{"compound": "the reaction MoOCl4* → MoCl4* + O* on Mo(110) precovered with 10.7 CO per nm²", "system": "1.12 nm² cell", "method": "RPBE//rev-vdW-DF2", "remark": "it may split as it lands; a ligand has nearly left the adsorbed molecule; the layer rearranges into a higher form than its reference, and a lower one may exist; only an estimate, as no saddle converged", "transition-state energy relative to the separately adsorbed products [eV]": 1.83}
{"compound": "reaction C6H6* → cyclo[CCHCHCHCHCH]* + H* on Si-terminated Mo3Si(110) precovered with 17.7 Si per nm²", "system": "periodic surface cell of 1.35 square nanometres", "method": "RPBE//rev-vdW-DF2", "remark": "the surface itself rearranges; the layer rearranges into a lower form than its reference; the search may have missed a lower arrangement of the layer", "transition-state energy relative to the separately adsorbed products [eV]": 1.28}
{"compound": "the reaction IrH(PF3)4* → Ir(PF3)4* + H* on Ir(111) precovered with 3.7 N per nm²", "system": "1.61 nm² cell", "method": "RPBE//rev-vdW-DF2", "remark": "an adsorbed state may be short-lived; the barrier may be too low, as DFT didn't follow the whole path", "transition-state energy relative to the separately adsorbed products [eV]": 0.67}
{"compound": "reaction SiH4* → SiH3* + H* on Si-terminated tetragonal MoSi2(112) precovered with 3.6 (Cp) per nm²", "system": "periodic surface cell of 1.65 square nanometres", "method": "r²SCAN+rVV10//rev-vdW-DF2", "remark": "the same calculation in rev-vdW-DF2 missed its lab check on clean surfaces' barriers; the layer rearranges into a higher form than its reference, and a lower one may exist; the barrier may be too high, as the path starts above the reactants' lowest state; the search may have missed a lower arrangement of the layer", "transition-state energy relative to the separately adsorbed products [eV]": 1.52}